Simulation summary

| Formula | Space group | System | Functional | Remark | Isotropic HFCC of magnesium-25 [MHz] | Anisotropic ²⁵Mg hyperfine coupling constant b (A∥ = a + 2b) [MHz] |
|---|---|---|---|---|---|---|
| quartz (silicon dioxide) | P3221, #154 | Mg–F defect pair (MgSi–FO), charge 0, spin 1/2, about C1 symmetry, nucleus: Mg with 3 O at 1.82 to 1.99 Å and 1 F at 1.95 Å, part of the defect, 1.99 Å from the atom with the most spin | DD-PBE0 on HSE06 geometries | HSE06, which gave the structure, may spread the hole too far; the isotropic part lacks core polarization | 3.04 | -0.29 |
| MgO (magnesia) | Fm-3m, #225 | substitutional P on the O site (PO), charge 0, spin 1/2, about D3d symmetry, nucleus: Mg with 5 O at 1.95 to 2.18 Å and 1 P at 2.31 Å, 2.31 Å from the atom with the most spin, mean of 6 alike | PBEsol on HSE06 geometries | the isotropic part lacks core polarization | -3.68 | -0.84 |
| rutile stannic oxide | P42/mnm, #136 | substitutional Mg on the Sn site (MgSn), charge -1, spin 1/2, about Cs symmetry, nucleus: Mg with 6 O at 2.02 to 2.20 Å, part of the defect, 2.2 Å from the atom with the most spin | HSE06 hybrid DFT | the isotropic part lacks core polarization | 1.53 | -0.25 |